Calculated properties

1. Y12MgNi6 [Im-3]: r²SCAN magnetisation μ0M 0.044 T, electron spin polarisation at εF -2 %
2. Br2Cl4Cs2Pa [C2/m, no. 12]: r2SCAN+rVV10 magnetisation μ0M 0.038 T